Task: estimate the PBEsol+SOC result for δ-Ni2Al3.
Answer: mean density of states in a window of roughly ±0.4 eV centred on E_F 0.291 states/eV per atom

Q: What does DFT-HSE06 give for a neutral Te antisite on the Ag site (TeAg) in AgCs5O2Te in P4/mmm, No. 123 (36-atom cell, from the pure elements) (remark: doubtful: it includes the strain energy of another functional's geometry)?
A: The energy of formation is -0.66 eV.